Computed values

We ran DFT (r2SCAN) on amorphous Ga0.52Zn0.34Sn0.14O1.4 (remark: a learned potential made the glass) and found that its static relative permittivity ε_r is 13.623.
When amorphous Si–N (66 at.% Si and 34 at.% N, mass density 2.551 g cm⁻³) is calculated with r²SCAN+rVV10 (remark: a learned potential made the glass), the c_v (harmonic, 500 K) is 0.901 J/g·K and the c_v (harmonic, 600 K) is 0.945 J/g·K.
When amorphous Ge–S (40 at.% Ge and 60 at.% S) is calculated with r²SCAN+rVV10 (remark: a learned potential made the glass; its conductivities tend to be high), the Cahill–Pohl κ_min at 300 K is 0.42 W/(m·K), the Cahill-Pohl minimum thermal conductivity at high temperature is 0.43 W/(m·K), the longitudinal sound velocity is 3.18 km s⁻¹ and the transverse elastic wave velocity is 1.78 km s⁻¹.
We ran r²SCAN+rVV10 on amorphous Ge40Se38Te22 (remark: a learned potential made the glass; this method failed its lab check; its conductivities tend to be low) and found that its vibrational thermal conductivity at 100 K in the Allen–Feldman model is 0.142 W/(m·K), its vibrational thermal conductivity at 150 K in the Allen–Feldman model is 0.150 W/(m·K), its vibrational thermal conductivity at 200 K in the Allen–Feldman model is 0.153 W/(m·K), its vibrational thermal conductivity at 250 K in the Allen–Feldman model is 0.155 W/(m·K), its vibrational thermal conductivity at 400 K in the Allen–Feldman model is 0.156 W/(m·K) and its vibrational thermal conductivity at 500 K in the Allen–Feldman model is 0.157 W/(m·K).
We ran hybrid DFT (HSE06) on holes trapped by the film itself in amorphous Al–Mg–O (28.6 at.% Al, 14.3 at.% Mg and 57.1 at.% O) (remark: this method missed its lab check; a learned potential made the glass; only 2 of 6 sites gave a value) and found that its standard deviation over sites of the vertical charge transition level above the VBM, charge +2 to +1 is 0.01 eV.
When amorphous Sr–Ti–O (20 at.% Sr, 20 at.% Ti and 60 at.% O) is calculated with r²SCAN+rVV10 (remark: a learned potential made the glass; this method failed its lab check; its conductivities tend to be low), the Allen–Feldman thermal conductivity κ_AF at 300 K is 0.710 W/(m·K) and the thermal diffusivity at 300 K is 0.324 mm²/s.
When (SiO2)0.857(Al2O3)0.091(La2O3)0.051 glass is calculated with hybrid DFT (HSE06) (remark: a learned potential made the glass), the computed electronic gap counting tail states is 5.797 eV.
When amorphous Sn0.79Ga0.13In0.08Ox is calculated with r²SCAN+rVV10 (remark: a learned potential made the glass), the Cahill–Pohl κ_min at 300 K is 0.99 W/(m·K), the Cahill-Pohl minimum thermal conductivity at high temperature is 1.1 W/(m·K), the longitudinal sound velocity is 5.34 km s⁻¹ and the transverse elastic wave velocity is 2.77 km s⁻¹.
We ran r²SCAN+rVV10 on amorphous Al0.6Ta0.4O1.9 (remark: a learned potential made the glass) and found that its c_v (harmonic, 500 K) is 0.516 J/g·K and its c_v (harmonic, 600 K) is 0.540 J/g·K.
We ran r²SCAN+rVV10 on amorphous Si–B (89 at.% Si and 11 at.% B, mass density 2.244 g cm⁻³) (remark: a learned potential made the glass; this method failed its lab check; its conductivities tend to be low) and found that its vibrational thermal conductivity at 100 K in the Allen–Feldman model is 0.459 W/(m·K), its vibrational thermal conductivity at 150 K in the Allen–Feldman model is 0.605 W/(m·K), its vibrational thermal conductivity at 200 K in the Allen–Feldman model is 0.687 W/(m·K), its vibrational thermal conductivity at 250 K in the Allen–Feldman model is 0.735 W/(m·K), its vibrational thermal conductivity at 400 K in the Allen–Feldman model is 0.797 W/(m·K) and its vibrational thermal conductivity at 500 K in the Allen–Feldman model is 0.814 W/(m·K).
We ran DFT (r2SCAN) on amorphous Hf0.83Si0.11Y0.06O1.97 (remark: a learned potential made the glass) and found that its static relative permittivity ε_r is 17.150.
We ran r²SCAN+rVV10 on amorphous Zn0.79Sn0.21Ox (remark: a learned potential made the glass; this method failed its lab check; its conductivities tend to be low) and found that its Allen–Feldman thermal conductivity κ_AF at 300 K is 0.778 W/(m·K) and its thermal diffusivity at 300 K is 0.291 mm²/s.
When amorphous Ge0.12As0.23Sb0.25Se0.4 is calculated with r²SCAN with HSE06's shift (remark: a learned potential made the glass), the index of refraction (n) for 1550 nm light is 3.417.
When amorphous Hf0.46Al0.44La0.05Si0.05O1.76 is calculated with r²SCAN+rVV10 (remark: a learned potential made the glass; this method failed its lab check; its conductivities tend to be low), the Allen–Feldman thermal conductivity κ_AF at 300 K is 0.828 W/(m·K) and the thermal diffusivity at 300 K is 0.337 mm²/s.
We ran DFT (r2SCAN) on C on O's site in amorphous Sc2O3 (mean over sites, Fermi level at the valence band's top, against graphite and O2 molecules) (remark: the same calculation in HSE06 failed its lab check; a learned potential made the glass) and found that its formation energy of the defect with charge +2 is 3.84 eV, its formation energy of the defect with charge +1 is 6.05 eV, its formation energy of the defect with charge 0 is 8.59 eV, its formation energy of the defect with charge -1 is 11.24 eV and its formation energy of the defect with charge -2 is 13.75 eV.
When Co(Si) in amorphous Hf–Si–O (16.7 at.% Hf, 16.7 at.% Si and 66.7 at.% O) (averaged over sites) is calculated with hybrid DFT (HSE06) (remark: this method failed its lab check; a learned potential made the glass), the (+1/0) thermodynamic transition level above the valence band edge is 0.71 eV, the (+1/0) thermodynamic transition level below the conduction band edge is 5.23 eV, the (0/−1) thermodynamic transition level above the valence band edge is 1.75 eV, the (0/−1) thermodynamic transition level below the conduction band edge is 4.19 eV, the (−1/−2) thermodynamic transition level above the valence band edge is 2.72 eV and the (−1/−2) thermodynamic transition level below the conduction band edge is 3.22 eV.